DFT results

## Cu3 Sr1 (11-20) surface [No. 194], 10.4 Å film
HISS results
calculated E_g: 0.00 eV

## Hf2 S4 Te2 Zr1 [No. 156], neutral antisite Hf on the Zr sublattice (Hf_{Zr}), 36-atom cell
r2SCAN+D3(BJ) results
N(E) within ~0.4 eV of E_F: 0.202 states/eV per atom

## Ag1 Co2 Cu2 [No. 156], Li substitutional on Ag (Li_{Ag}) (site 2 of 2), 25% Li
GGA-PBEsol results
lattice parameter along the a axis: 2.566 Å
unit cell dimension c: 20.92 Å
average nearest-neighbor distance at the 12-coordinate dopant site: 2.619 Å
change in cell volume per atom: -1.856 %

## F3 K1 Sn1 [No. 11], Sr substitutional on K (Sr_{K}), 1 in 6
r2SCAN+SOC results
substitutional energy: -0.99 eV